Calculated properties

r2SCAN+rVV10 run on α-quartz SiO2(0001) with 9.7 geminal silanols per nm², surface Si atom (bonded to 4 O, and to C of the adsorbate; 0.9 Å below the adsorbate-free surface's top heavy atom) beside intact adsorbed CH2, coverage 0.70 per nm² (remark: at best metastable, as a reacted form is lower) finished: shortest Si-O bond distance = 1.69 angstrom, longest Si-O bond distance = 1.71 angstrom, bond length between surface Si and adsorbate C = 2.06 angstrom
r2SCAN+rVV10 run on amorphous Al2O3 bearing 7.2 OH groups per square nanometer, Si atom (bonded to 3 O and C) of intact adsorbed (3-aminopropyl)triethoxysilane, coverage 0.45 × 10¹⁴ cm⁻² (remark: one small patch, and a learned potential made the glass; the surface is metastable, as it has a lower form) finished: shortest Si-O bond distance = 1.62 angstrom, longest Si-O bond distance = 1.66 angstrom, silicon–carbon bond length = 1.86 angstrom, perpendicular height above the outermost heavy atom of the adsorbate-free substrate = 1.9 angstrom